Computed values

Within optB86b-vdW, rhombohedral AgBiSe2 is found to have a net magnetization of 0.00 μB per atom.

Within r2SCAN+rVV10, Sr3Cu2O4I2 (I4/mmm) is found to have a net magnetization of 0.00 μB per atom.